Formula  Theory  Remark  Standard reduction potential vs. SHE [V]
monoanion/dianion couple of [WOF$_4$(OH)] in water  r²SCAN-D4/SMD//B3LYP-D4 with 12 explicit outer waters  the method's mean absolute error on like measurements is 0.30 V  -0.54